First-principles data

crystal  space group  functional  result  experimental value
TlSbB2O6  Cc, no. 9  r2SCAN  hole mass (along b) 3.1 m_e; hole mass (at 16° from a) 4.8 m_e; hole mass (at 16° from the normal to the ab plane) 6.7 m_e  -
Na3PtRh3O8  R-3m, no. 166  r2SCAN  hole mass (in the ab plane) 6.3 m_e; hole mass (along c) 11 m_e  -
CsSb4O6Br  P6/mmm, no. 191  r2SCAN+rVV10  hole mass (in the ab plane) 1.2 m_e; hole mass (along c) 2.0 m_e  -
ZnO  P42/mnm  r2SCAN  hole mass (in the ab plane) 2.6 m_e; hole mass (along c) 0.46 m_e  ZnO (wurtzite, P63mc): hole mass = 0.59 m_e (in the basal plane, A valence band), hole mass = 0.59 m_e (along c, B valence band)
Cs2SrThSe4  P2/m, no. 10  r2SCAN+rVV10  hole mass (along b) 0.78 m_e; hole mass (at 19° from [101]) 0.96 m_e; hole mass (at 12° from [10−1]) 1.9 m_e  -
K3CuGe4  Pmmn, no. 59  r2SCAN  hole mass (along c) 0.20 m_e; hole mass (along a) 1.5 m_e  -
Rb4CuCd3F12  I4/mmm, no. 139  r2SCAN  hole mass (in the ab plane) 2.8 m_e; hole mass (along c) 9.3 m_e  -
LiLaGeO4  Pbcn, no. 60  r2SCAN  hole mass (along a) 3.2 m_e; hole mass (along c) 3.4 m_e; hole mass (along b) 16 m_e  -